| Compound | Space group | System | Method | Remark | Result |
|---|---|---|---|---|---|
| alpha-cristobalite SiO2 (101) surface carrying 4.9 × 10¹⁴ single silanols/cm² | - | band of the symmetric Ru-C stretch of CH bonded to two C and Ru (one mode per cell) at the reacting site before the step O-Ru(C5H5)* + H2O → O-Ru(OH)* + CpH (earlier: RuCp2 binds at O-H and loses Cp as CpH), 1.6 nm² surface cell | rev-vdW-DF2 | such values missed their lab check in r2SCAN+rVV10; less sure, as it couples to atoms that were held | harmonic vibrational frequency 421 cm^-1 |
| wurtzite GaN | P63mc | Li on Ga's site next to Mn on Ga's site, charge 0, Cs symmetry, local vibrational mode: the 5th highest of 7, in a phonon gap | r2SCAN | its lab check passed, but had no case like this | harmonic frequency 416 cm^-1; harmonic mode frequency ω (defect Li as ⁶Li instead of ⁷Li) 425 cm^-1; harmonic vibrational frequency with one ¹⁴N atom 2.00 Å from the defect's Li replaced by ¹⁵N 413 cm^-1 |
| zinc-blende ZnSe | F-43m, no. 216 | N on the Se site paired with a Se vacancy defect (N_Se–Vac_Se), charge -1, Cs symmetry, local vibrational mode: the 4th highest of 4, mostly of atoms other than the defect's N | r2SCAN | the structure may be metastable in r2SCAN; may lie within the host's longitudinal optical band | harmonic frequency 259 cm^-1 |
| pristine Mo(110) | - | band of the in-plane vibration of H bonded to three Mo (the highest in wavenumber of 3 such; one mode per cell) at the reacting site before the step SiH2* → SiH* + H* (earlier: SiH4 dissociates at its bond to H, then the fragment gives H to the face), 1.1 nm² surface cell | r2SCAN+rVV10 | such values missed their lab check in r2SCAN+rVV10 | harmonic vibrational frequency 919 cm^-1; harmonic frequency with H replaced by D 652 cm^-1 |
| zinc-blende gallium phosphide | F-43m, no. 216 | Si on the Ga site paired with Zn on the Ga site (Si_Ga–Zn_Ga), charge 0, Cs symmetry, local vibrational mode: the highest of 3, mainly a stretch of P-Si | PBEsol at r2SCAN's lattice | - | harmonic mode frequency ω (64-site supercell, Brillouin zone sampled at one point) 455 cm^-1 |
| 2H-tungsten diselenide | - | Re on the W site paired with a H interstitial (Re_W–H_i), 2H polytype, at the measured lattice, charge 0, C2v symmetry, local vibrational mode: the highest of 3, an asymmetric W-H-W stretch | r2SCAN | - | harmonic frequency 1415 cm^-1; harmonic LVM frequency ω after D-for-H substitution at the defect 1004 cm^-1 |
| hydroxylated monoclinic HfO2(-111) with terminal and bridging OH densities of 2.3 and 2.3 nm⁻² respectively | - | gain peak (mostly the O-H stretch of hydrogen-bonded OH bonded to two Hf; the lower in wavenumber of 2 such) in the infrared difference spectrum (after less before, reacting groups only, field normal to the surface, 20 cm-1 line width) of the step O-H* + SiCl4 → O-SiCl3* + HCl, 1.3 nm² surface cell | r2SCAN+rVV10 | such values missed their lab check in r2SCAN+rVV10; the product may have lower forms | harmonic vibrational frequency 3240 cm^-1 |
| pristine W(110) | - | band of the C-C stretch of CH bonded to two C and Ru (mixed with the bend of CH bonded to two C and Ru; the higher in wavenumber of 2 such; 2 modes per cell) at the reacting site after the step RuCp2 → Ru(C5H5)* + C5H5*, 1.1 nm² surface cell | rev-vdW-DF2 | such values missed their lab check in r2SCAN+rVV10; the product may have lower forms | harmonic band position averaged over modes with intensities as weights 1338 cm^-1 |
| wurtzite aluminum nitride | - | C on the N site paired with C on the N site (C_N–C_N), charge +4, Cs symmetry, local vibrational mode: the only one, mainly a stretch of C-C | r2SCAN | - | harmonic frequency 1831 cm^-1; ω_harm (both defect ¹²C → ¹³C) 1759 cm^-1 |
| zinc-blende gallium arsenide | - | O on the As site paired with O on the As site (O_As–O_As), charge +2, C2v symmetry, local vibrational mode: the highest of 6, shared by the defect's O and O | PBEsol at r2SCAN's lattice | - | harmonic mode frequency ω (64-site supercell, Brillouin zone sampled at one point) 429 cm^-1 |
| otherwise H-covered Ge(110) | - | band of the twist of BH2 bonded to two Ge (mixed with the wag of H bonded to B and Ge; one mode per cell) at the reacting site after the step B2H6(g) → BH3* + BH3(g) (at two bonded surface atoms (bare Ge and bare Ge)), 1.4 nm² cell | r2SCAN+rVV10 | the product may have lower forms | harmonic vibrational frequency 955 cm^-1; harmonic frequency with H replaced by D 691 cm^-1 |
| 4H-SiC | P63mc | Al on Si's site next to interstitial C, 4H polytype, charge +3, Cs symmetry, local vibrational mode: the 7th highest of 7 found about its light atoms, shared by the defect's Al and C, in a phonon gap | r2SCAN | its lab check passed, but had no case like this; further local modes may be missing | harmonic frequency 653 cm^-1; harmonic frequency with ¹³C replacing one ¹²C atom 2.12 Å from the defect's Al 644 cm^-1 |
| tetragonal zirconium silicate | I41/amd, no. 141 | La on the Zr site paired with a H interstitial (La_Zr–H_i), charge 0, C1 symmetry, local vibrational mode: the 2nd highest of 4, a bend or wag of H across its bond to O | r2SCAN | - | harmonic frequency 1241 cm^-1; harmonic mode frequency ω (96-site supercell, Brillouin zone sampled at one point) 1266 cm^-1; ¹⁸O-labelled mode wavenumber in the harmonic approximation (label replacing one ¹⁶O at 0.99 Å from the H of the defect) 1237 cm^-1 |
| otherwise hydrogen-terminated Si(110) surface | - | band of the Si-C stretch of CH3 bonded to Si (one mode per cell) at the reacting site after the step Ga(CH3)3(g) → Ga(CH3)2* + CH3* (at two bonded surface atoms (bare Si and bare Si)), 1.3 nm² surface cell | PBEsol | the product may have lower forms | harmonic vibrational frequency 667 cm^-1 |
| β-Si3N4(10-10) surface terminated with 4.5 NH2 and 4.5 NH per nm² | - | band of the N-H stretch of NH bonded to two Si (2 modes per cell) at the reacting site after the step N-H* + Hf(NMe2)4 → N-Hf(NMe2)3* + HNMe2, 1.3 nm² surface cell | rev-vdW-DF2 | such values missed their lab check in r2SCAN+rVV10; the product may have lower forms | harmonic band position averaged over modes with intensities as weights 3446 cm^-1 |
| bare TiN(100) | - | band of the Ti-Cl stretch of Cl bonded to Ti (one mode per cell) at the reacting site after the step HfCl4 → HfCl3* + Cl*, 1.2 nm² cell | r2SCAN+rVV10 | such values missed their lab check in r2SCAN+rVV10; the product may have lower forms; less sure, as it couples to atoms that were held | harmonic vibrational frequency 313 cm^-1 |
| A-type lanthanum oxide | - | Si on the La site paired with a La vacancy defect (Si_La–Vac_La), charge -2, C1 but nearly Cs symmetry, local vibrational mode: the 3rd highest of 5 | RPBE at r2SCAN's lattice | its lab check passed, but had no case like this | harmonic frequency 793 cm^-1 |
| diamond(111), with one H on each top C atom | - | band of the C-H stretch of CH3 bonded to N (3 modes per cell) at the reacting site after the step C-H* + Hf(NMe2)4 → C-Hf(NMe2)3* + HNMe2, 0.9 nm² cell | r2SCAN+rVV10 | the product may have lower forms | harmonic band position averaged over modes with intensities as weights 3118 cm^-1; anharmonic vibrational frequency in the Morse approximation 2988 cm^-1; harmonic frequency with H replaced by D 2302 cm^-1 |
| pristine Al(111) | - | gain peak (mostly the symmetric C-H stretch of CH3 bonded to N; the higher in wavenumber of 2 such) in the infrared difference spectrum (after less before, reacting groups only, field normal to the surface, 20 cm-1 line width) of the step Hf(NMe2)4 → Hf(NMe2)3* + NMe2*, 1.1 nm² surface cell | r2SCAN+rVV10 | such values missed their lab check in r2SCAN+rVV10; the product may have lower forms | harmonic vibrational frequency 2937 cm^-1 |
| amorphous InGaZnO4 surface with 6.9 OH groups per nm² | - | band of the torsion of OH bonded to Ga (mixed with the skeletal bend at Si bonded to four O; Ga-O stretch of O bonded to Ga and Si; 2 modes per cell) at the reacting site after the step O-H* + Si(OEt)4 → O-Si(OEt)3* + EtOH, 1.2 nm² surface cell | rev-vdW-DF2 | such values missed their lab check in r2SCAN+rVV10; one small patch, and a learned potential made the glass; the product may have lower forms | harmonic band position averaged over modes with intensities as weights 561 cm^-1 |
| clean InP(110) slab | - | band of the P-Si stretch of Si bonded to three C and P (one mode per cell) at the reacting site after the step SiMe3(NMe2) → SiMe3* + NMe2*, 1.5 nm² surface cell | PBEsol | the product may have lower forms | harmonic vibrational frequency 419 cm^-1 |
| B3 aluminum arsenide | - | O on the As site paired with Si on the Al site (O_As–Si_Al), charge 0, C3v symmetry, local vibrational mode: the highest of 8, 2-fold degenerate | RPBE at r2SCAN's lattice | - | harmonic mode frequency ω (64-site supercell, Brillouin zone sampled at one point) 497 cm^-1 |
| cubic scandium oxide | - | H interstitial (H_i), charge -1, C3 symmetry, local vibrational mode: the 2nd highest of 2 | RPBE at r2SCAN's lattice | - | harmonic mode frequency ω (80-site supercell, Brillouin zone sampled at one point) 932 cm^-1 |
| hydroxylated α-Al2O3(0001), with 15.3 bridging OH per nm² | - | band of the bend of OH bonded to two Al and Hf (mixed with the bend of OH bonded to two Al; the lower in wavenumber of 2 such; 2 modes per cell) at the reacting site before the step O-H* + (O)2HfCl2* → (O)3HfCl* + HCl (earlier: HfCl4 binds at O-H and loses Cl as HCl, then the grafted group loses Cl as HCl to another O-H), 1.4 nm² cell | PBEsol | such values missed their lab check in r2SCAN+rVV10 | harmonic band position averaged over modes with intensities as weights 760 cm^-1 |